Q: What does PET-OMAD-S (machine-learned potential) give for SnC3Si12 (space group #119)?
A: The cell volume per atom is 16.6 Å³/atom.

Task: estimate the PBE+D3(BJ) result for a (001)-oriented diamond-cubic germanium surface (9.9 Å thick hydrogen-passivated film) (remark: doubtful: it includes the strain energy of another functional's geometry).
Answer: surface energy γ relative to the bulk crystal and gas-phase H2 0.730 J m⁻²

Task: estimate the MACE-MPA-0 (machine-learned potential) result for Si3C2Ge (space group #44).
Answer: bulk modulus 154 GPa

Task: estimate the DFT (LDA) result for a 2D sheet of BiSb3O4Br4 (remark: doubtful).
Answer: conduction band minimum below the vacuum level 5.15 eV